* YPd2Al (P63/mmc): HSE volume per atom 18.8 Å³ per atom
* AlGa2PSb2 (I-4m2): GGA-PBEsol volume per atom 20.6 Å³ per atom
* LaLuScCu3 (I4/mmm): r²SCAN volume per atom 19.8 Å³ per atom
* CdClF (R-3m): rVV10 volume per atom 19.3 Å³ per atom
* Zn7Zr (Fm-3m): GGA-PBEsol volume per atom 15.6 Å³ per atom
* AlC2Mo4Sn (P-6m2): GGA-PBEsol volume per atom 13.8 Å³ per atom
* GaInPt5 (P4/mmm): AM05 volume per atom 16.1 Å³ per atom
* Cs2InO4Tl (P2/m): GGA-PBEsol volume per atom 17.3 Å³ per atom